Calculated properties

Calculations on PtPdSe4 [C2/m] (-1.5% biaxial strain in the (100) plane) with HISS yield a computed band gap E_g of 0.00 eV.